Computed values

Task: estimate the a mean-field microkinetic model on optB88-vdW//rev-vdW-DF2 (worse than guessing on published processes) result for [RhCl(PF3)2]2 + H2 thermal ALD of Rh on an Rh(211) substrate (doses: 10 Pa for 2 s then 100 Pa for 10 s, with 5 s purges) (remark: this model missed its lab check; every site acts as a step edge in the model; self-limited growth).
Answer: net per-cycle Rh growth at 100 °C 3.3 atoms/nm², net per-cycle Rh growth at 200 °C 4.7 atoms/nm² and net per-cycle Rh growth at 300 °C 6.4 atoms/nm²